DFT results

Bi1 La6 Si2 Te3 (C2/m, monoclinic) was studied in r2SCAN+rVV10, where its daylight through a 10 nm film equals 44 %, its width of hyperbolic range equals 0.00 eV and its mean interband ε2 from 800 to 2500 nm equals 5.2.

Sc3Hf4ZrN8 (R-3m) was studied in r²SCAN, where its daylight through a 10 nm film equals 84 %, its width of hyperbolic range equals 0.00 eV and its mean interband ε2 from 800 to 2500 nm equals 6.8.